Simulation summary

1. Ag3 Mg4 (R-3, No. 148), neutral vacancy on the silver sublattice (V_Ag), supercell of 28 atoms, under silver-rich conditions: vdW-DF-cx (remark: doubtful: it includes the strain energy of another functional's geometry) formation energy 1.0 eV
2. ordered InTe₀.₅Se₀.₅ (R-3m, No. 166), phosphorus substitutional on selenium (P_Se), substitution level 1/7: r2SCAN meta-GGA substitutional energy 0.6 eV